Simulation summary

| formula | system | functional | remark | result |
|---|---|---|---|---|
| reaction Ru(PhEt)(chd)* + O* → Ru(PhEt)* + cyclo[CH(O)CH2CH2CHCHCH]* on Ru(10-15) | PhEt: ethylbenzene, chd: 1,3-cyclohexadiene | harmonic transition-state theory on optB88-vdW//rev-vdW-DF2 | the same calculation in rev-vdW-DF2 missed its lab check on barriers; a bond is so stretched that an adsorbate may be little more than its pieces; an adsorbate's ring lies on the surface, and has nearly left its metal; the saddle is only one stage's, and another may be higher; the barrier may be too low, as DFT didn't follow the whole path; the barrier may be far too high, as the path may not begin at the reactant's lowest pose; the path may not begin at the reactant's pose; DFT didn't follow the whole path; the saddle is mainly another motion than the bond's breaking | log10 of the forward rate coefficient in s⁻¹ per surface site at 200 °C, for unit coverages of the reactants -17.2; log10 of the forward rate coefficient in s⁻¹ per surface site at 300 °C, for unit coverages of the reactants -12.0; log10 of the forward rate coefficient in s⁻¹ per surface site at 400 °C, for unit coverages of the reactants -8.4 |
| ligand release Al(CH3CH(CH2)CH3)F* → AlF* + CH3CH(CH2)CH3* on the Al-terminated D023 ZrAl3(110) slab | - | harmonic transition-state theory on rev-vdW-DF2 | this method missed its lab check on barriers | log10 of the forward rate constant in s⁻¹ at 200 °C 6.5; log10 of the forward rate constant in s⁻¹ at 300 °C 7.6; log10 of the forward rate constant in s⁻¹ at 400 °C 8.4; 300 °C reverse rate constant per site at unit coverages, log10(k/s⁻¹) 11.4 |
| surface reaction CCHCHCHCO_ads → CCHCHCHC_ads + O_ads on single-crystal Ir(100) | - | harmonic transition-state theory on optB88-vdW//rev-vdW-DF2 | the same calculation in rev-vdW-DF2 missed its lab check on barriers | log10 of the forward rate constant in s⁻¹ at 200 °C 6.5; log10 of the forward rate constant in s⁻¹ at 300 °C 7.6; log10 of the forward rate constant in s⁻¹ at 400 °C 8.4; 300 °C reverse rate constant per site at unit coverages, log10(k/s⁻¹) 7.3 |
| HCOOH* + Cl* → HCOO* + HCl* over Mo(321) at an Cl precoverage of 7.2 per nm² | 1.11 nm² cell | harmonic transition-state theory on RPBE//rev-vdW-DF2 | the layer rearranges into a higher form than its reference, and a lower one may exist; the barrier may be too high, as the path starts above the reactants' lowest state | log10 of the forward rate coefficient in s⁻¹ per surface site at 200 °C, for unit coverages of the reactants -2.4; log10 of the forward rate coefficient in s⁻¹ per surface site at 300 °C, for unit coverages of the reactants 0.4; log10 of the forward rate coefficient in s⁻¹ per surface site at 400 °C, for unit coverages of the reactants 2.4 |
| the reaction Mo(C6H6)2* → Mo(cyclo[CCHCHCHCHCH])(C6H6)* + H* on Si-terminated tetragonal MoSi2(112) precovered with 4.8 CH3 per nm² | 1.65 nm² cell | harmonic transition-state theory on r2SCAN+rVV10//rev-vdW-DF2 | the same calculation in rev-vdW-DF2 missed its lab check on clean surfaces' barriers; the barrier may be too high, as the path starts above the reactants' lowest state; the barrier may be too low, as DFT didn't follow the whole path; DFT didn't follow the whole path; may be too fast, as any rise to the separated fragments isn't counted | log10 of the forward rate constant in s⁻¹ at 200 °C -2.0; log10 of the forward rate constant in s⁻¹ at 300 °C 0.5; log10 of the forward rate constant in s⁻¹ at 400 °C 2.2; log10 of the reactive sticking coefficient at 300 °C, neglecting site blocking by the layer -11.1 |
| reaction Co(acac)3* → Co(CH3C(O)CHC(CH2)O)(acac)2* + H* on Co/Si-terminated CoSi(100) precovered with 1.9 N(CH3)2 per nm² | 1.56 nm² cell, acac: acetylacetonate | harmonic transition-state theory on r2SCAN+rVV10//rev-vdW-DF2 | the same calculation in rev-vdW-DF2 missed its lab check on clean surfaces' barriers; the energy of spin polarization is rev-vdW-DF2's; the slab's lower magnetic state isn't used; may be too fast, as any rise to the separated fragments isn't counted | log10 of the forward rate constant in s⁻¹ at 200 °C 6.9; log10 of the forward rate constant in s⁻¹ at 300 °C 8.0; log10 of the forward rate constant in s⁻¹ at 400 °C 8.8 |
| reaction Al(Me-amd)(CH3)2* → Al(Me-amd)(CH3)* + CH3* on Al-terminated θ-CuAl2(001) | Me-amd: N,N'-dimethylacetamidinate | harmonic transition-state theory on rev-vdW-DF2 | this method missed its lab check on barriers; the barrier may be far too high, as the top wasn't joined to the reactant; no saddle, as the path falls straight to the products | log10 of the forward rate constant in s⁻¹ at 200 °C 5.5; log10 of the forward rate constant in s⁻¹ at 300 °C 6.6; log10 of the forward rate constant in s⁻¹ at 400 °C 7.3; 300 °C reverse rate constant per site at unit coverages, log10(k/s⁻¹) 5.0; base-10 logarithm of the reactive sticking coefficient at 300 °C -0.2 |
| RhCl(PF3)2* → RhCl(PF3)* + PF3* on Rh(211) precovered with 4.5 Si atoms/nm² | 1.78 nm² cell | harmonic transition-state theory on r2SCAN+rVV10//rev-vdW-DF2 | the same calculation in rev-vdW-DF2 missed its lab check on clean surfaces' barriers; a bond is so stretched that an adsorbate may be little more than its pieces; it may split as it lands; no saddle, as the path falls straight to the products; the slab's lower magnetic state isn't used; may be too fast, as any rise to the separated fragments isn't counted; further bonds break past the saddle | log10 of the forward rate constant in s⁻¹ at 200 °C 13.0; log10 of the forward rate constant in s⁻¹ at 300 °C 13.1; log10 of the forward rate constant in s⁻¹ at 400 °C 13.1 |
| the reaction SiBr3I* → SiBr2I* + Br* on Si-terminated HfSi(210) (axes b < c < a) | - | harmonic transition-state theory on optB88-vdW//rev-vdW-DF2 | the same calculation in rev-vdW-DF2 missed its lab check on barriers; an adsorbate has partly split; a pose with a barely broken bond is lower; a lower path, on which other bonds change too, may exist; the barrier may be too low, as DFT didn't follow the whole path; it probably has a faster way to split | log10 of the forward rate constant in s⁻¹ at 200 °C 9.0; log10 of the forward rate constant in s⁻¹ at 300 °C 9.5; log10 of the forward rate constant in s⁻¹ at 400 °C 9.8 |
| reaction Ti(N(CH3)2)3(Cp)* → Ti(N(CH3)2)2(Cp)* + N(CH3)2* on Si-terminated C54-TiSi2(111) precovered with 4.4 I per nm² | 1.82 nm² cell | harmonic transition-state theory on r2SCAN+rVV10//rev-vdW-DF2 | the same calculation in rev-vdW-DF2 missed its lab check on clean surfaces' barriers; the layer rearranges into a higher form than its reference, and a lower one may exist; may be too fast, as any rise to the separated fragments isn't counted | log10 of the forward rate constant in s⁻¹ at 200 °C 0.0; log10 of the forward rate constant in s⁻¹ at 300 °C 2.0; log10 of the forward rate constant in s⁻¹ at 400 °C 3.4; log10 of the reactive sticking coefficient at 300 °C, neglecting site blocking by the layer -11.3 |
| reaction Ni(acac)2* → Ni(acac)* + acac* on Al/Ni-terminated NiAl(110) precovered with 1.8 CH3CH(CH2)CH3 per nm² | 1.64 nm² cell, acac: acetylacetonate | harmonic transition-state theory on optB88-vdW//rev-vdW-DF2 | the same calculation in rev-vdW-DF2 missed its lab check on clean surfaces' barriers; the barrier may be far too high, as the top wasn't joined to the reactant; no saddle, as the path falls straight to the products; may be too fast, as any rise to the separated fragments isn't counted | log10 of the forward rate constant in s⁻¹ at 200 °C 7.6; log10 of the forward rate constant in s⁻¹ at 300 °C 8.4; log10 of the forward rate constant in s⁻¹ at 400 °C 9.0; log10 of the reactive sticking coefficient at 300 °C, neglecting site blocking by the layer 0.0 |
| reaction Ni(dmap)2* → Ni(CH3N(CH3)CH2C(CH3)O)(dmap)* + H* on Ni/Si-terminated NiSi(111) | dmap: 1-dimethylamino-2-propoxide | harmonic transition-state theory on r2SCAN+rVV10//rev-vdW-DF2 | the same calculation in rev-vdW-DF2 missed its lab check on barriers | log10 of the forward rate constant in s⁻¹ at 200 °C -6.6; log10 of the forward rate constant in s⁻¹ at 300 °C -3.3; log10 of the forward rate constant in s⁻¹ at 400 °C -0.9; 300 °C reverse rate constant per site at unit coverages, log10(k/s⁻¹) 1.0 |